Simulation summary

Q: What does r2SCAN+rVV10 give for the etch step (*Si)2(*SiF)Si• + NF3(g) → (*Si)2(*SiF)SiF + NF2(g) (the dangling bond taking F from NF3) on Si(100)-(2×1), with one F on each dimer atom (1.18 nm² cell)?
A: The Δμ_⊥ per cell (initial surface → TS, outward positive) is 0.14 e Å, the charge q on the reacting Si at the TS geometry by Hirshfeld partitioning is 0.06 e, the charge q on the reacting N at the TS geometry by Hirshfeld partitioning is 0.22 e, the charge q on the reacting F at the TS geometry by Hirshfeld partitioning is -0.15 e and the outward surface dipole change per cell from before to after the step, with any gas-phase product removed is -0.12 e Å.

Task: estimate the r2SCAN+rVV10 result for a gain peak (mostly the N-H stretch of NH bonded to C and two Cu) in the infrared difference spectrum (after less before, reacting groups only, field normal to the surface, 20 cm-1 line width) of the step aniline → NHPh* + H* (aniline dissociates at a bond to H) on bare Cu(111) surface (cell covering 0.9 square nanometres) (remark: such values missed their lab check in r2SCAN+rVV10; the product may have lower forms).
Answer: harmonic vibrational wavenumber ν̃ 3454 1/cm

Q: What does r2SCAN ΔSCF on r2SCAN+rVV10 geometries give for a C atom (bonded to 2 H, C and S) of intact adsorbed EtSH on bare, unpassivated (110) RuAl (adsorbed at a surface density of 1.00 × 10¹⁴ per cm²) (remark: its lab check passed, but had no case like this; at best metastable, as a reacted form is lower)?
A: The Fermi-referenced C 1s XPS binding energy calibrated to a single measured peak is 285.08 eV.

Task: estimate the ωB97M-V//ωB97X-D3(BJ) result for gaseous GeMe2(tBu) (name: (tert-butyl)dimethylgermanium).
Answer: Ge 4p character of the excess-electron orbital in the relaxed anion 58 %, Ge 4s character of the excess-electron orbital in the relaxed anion 18 %, C 2p character of the excess-electron orbital in the relaxed anion 13 %, H 1s character of the excess-electron orbital in the relaxed anion 7 % and r_rms of the extra electron's orbital in the relaxed anion 2.0 Å

Q: What does HSE06-D3//r2SCAN+rVV10 give for AlCl₃ on Cl-functionalized α-cristobalite SiO₂(101) (4.9 Cl per nm²) (molecular adsorption, coverage 0.61 nm⁻²) (remark: not checked against measurements)?
A: The binding energy relative to ½ Al₂Cl₆ (negative = more stable than ½ Al₂Cl₆) is 0.02 eV.

Q: What does r²SCAN give for phosphorus replacing aluminum (P(Al)) in wurtzite AlN in P6₃mc (charge state q = 0)?
A: The on-site force constant of P along the softest direction is 18.1 eV/Å², the P self-force constant in the principal direction of intermediate stiffness is 18.1 eV/Å² and the maximum principal value of the onsite force-constant tensor Φ_ii of the phosphorus atom is 26.0 eV/Å².

Task: estimate the r²SCAN result for C on Si's site at the stacking fault on (0001) in TaSi2 in P6222 (with a shift of 1/6[2-1-10]).
Answer: net atomic charge of C from Bader analysis, site nearest the fault plane -1.61 e, d_min(C–X) at the site nearest the fault plane, X = any neighboring atom 2.071 Å, Q_Bader(C), far from the fault -1.21 e, nearest-neighbor distance of C far from the fault 2.386 Å and relaxation volume far from the fault -6.4 Å³

Task: estimate the r2SCAN with semicore states result for an O atom (bonded to 4 In at 2.13 to 2.35 Å) in melt-quenched amorphous InGaZnO₄ (quench rate 270 K/ps) (quenched sample no. 6, free of defects) (remark: such values missed their lab check; a learned potential made the glass).
Answer: ¹⁷O NMR quadrupolar coupling parameter C_Q -2.19 MHz